Computed values

ordered Mg0.2Zn0.8Se0.4Te0.6 in #119, +1.2% uniaxial strain along [001] by r²SCAN => calculated E_g^dir 1.671 eV
Al3Ga3P2Sb4 in #156, +1.5% uniaxial strain along [11-20], other dimensions held by HSE => calculated E_g^dir 0.156 eV
KN3 in #166, +4.5% shear strain between [1-100] and [11-20] by HSE => calculated E_g^dir 5.695 eV
SrPbSSe in P4/mmm by r²SCAN0 => calculated E_g^dir 2.280 eV
ordered Ga0.5Al0.25In0.25As0.75Sb0.25 in #8, +1% biaxial strain in the (100) plane by HSEsol+SOC => calculated E_g^dir 0.780 eV, strain energy per atom 2.370 meV atom⁻¹, average in-plane normal stress (+ tensile, − compressive) 1.486 GPa
S2Zr in #166 by LDA => calculated E_g^dir 1.450 eV
AsB3PSb in #156, at 2 GPa by PBEsol+D3(BJ) => calculated E_g^dir 1.613 eV
BaCdP2Sr in #36 by HSE => calculated E_g^dir 1.586 eV